ωB97M-V//ωB97X-D3(BJ) gives the gas-phase dissociation ReO3Cl⁻ → ReO2Cl⁻ + O (remark: not checked against measurements; unsure, as CCSD(T) disagrees) a dissociation energy at 0 K of 5.22 eV.
ωB97M-V//ωB97X-D3(BJ) gives the gas-phase release of a singly charged oxygen cation from CrO2Cl⁺ to form CrOCl (remark: not checked against measurements; the double hybrid and the other functionals disagree; unsure, as CCSD(T) disagrees) a dissociation energy at 0 K of 7.14 eV.
ωB97M-V//ωB97X-D3(BJ) gives the gas-phase dissociation Al(vinyl)Cl⁻ → AlCl⁻ + C2H3 (remark: not checked against measurements) a dissociation energy at 0 K of 3.39 eV.
ωB97M-V//ωB97X-D3(BJ) gives the gas-phase dissociation NBr3⁻ → NBr2⁻ (as loosely held pieces) + Br (remark: not checked against measurements) a dissociation energy at 0 K of 1.24 eV.
ωB97M-V//ωB97X-D3(BJ) predicts that the gas-phase dissociation i-C3F7CN⁺ (much stretched) → (CF3)2CCN + F⁺ (parent molecule: heptafluoroisobutyronitrile) (remark: not checked against measurements; DFT may falsely share the charge between the ion's pieces) has a dissociation energy at 0 K of 9.25 eV.
ωB97M-V//ωB97X-D3(BJ) predicts that the gas-phase dissociation PH(NH2)⁻ → PH + NH2⁻ (remark: not checked against measurements) has a dissociation energy at 0 K of 3.27 eV.
ωB97M-V//ωB97X-D3(BJ) predicts that the gas-phase dissociation ZnMeI⁻ → ZnI⁻ + CH3 (remark: not checked against measurements) has a dissociation energy at 0 K of 1.13 eV.
ωB97M-V//ωB97X-D3(BJ) gives the gas-phase dissociation GaCl(AsH3)⁺ → Ga(AsH3)⁺ + Cl (remark: not checked against measurements) a dissociation energy at 0 K of 1.65 eV.
ωB97M-V//ωB97X-D3(BJ) gives the decomposition of gaseous NH2OH⁻ (loosely associated fragments) into neutral HONH and the H⁻ anion (parent molecule: hydroxylamine) (remark: not checked against measurements; the ion is at best metastable) a dissociation energy at 0 K of 2.63 eV.
ωB97M-V//ωB97X-D3(BJ) gives SnH2I2⁻(g) → SnH2I(g) + I⁻(g) (remark: not checked against measurements) a dissociation energy at 0 K of 1.43 eV.
ωB97M-V//ωB97X-D3(BJ) predicts that the gas-phase dissociation SiMe3(acac)⁺ (in loosely held pieces) → SiMe3⁺ + acac (acac: acetylacetonato) (remark: not checked against measurements) has a dissociation energy at 0 K of 3.14 eV.
ωB97M-V//ωB97X-D3(BJ) predicts that CHClI2⁺(g) dissociating from its rearranged geometry to CClI2⁺(g) and H(g) (remark: not checked against measurements) has a dissociation energy at 0 K of 2.35 eV.
ωB97M-V//ωB97X-D3(BJ) gives the splitting of a free, rearranged RhI3⁺ ion into neutral RhI2 and a singly charged iodine cation (remark: not checked against measurements; includes a large, rough spin-orbit shift; a ground state's spin is unsure) a dissociation energy at 0 K of 2.97 eV.
ωB97M-V//ωB97X-D3(BJ) predicts that the gas-phase release of a singly charged chlorine cation from HfCl4(AsH3)⁺ to form HfCl3(AsH3) (remark: not checked against measurements) has a dissociation energy at 0 K of 8.55 eV.
ωB97M-V//ωB97X-D3(BJ) gives the gas-phase dissociation BMe2(SMe)⁺ → BMe(SMe) + CH3⁺ (remark: not checked against measurements) a dissociation energy at 0 K of 5.18 eV.
ωB97M-V//ωB97X-D3(BJ) predicts that the gas-phase dissociation tBuCHO⁺ → (CH3)2CCHO⁺ + CH3 (parent molecule: 2,2-dimethylpropanal) (remark: not checked against measurements) has a dissociation energy at 0 K of 1.95 eV.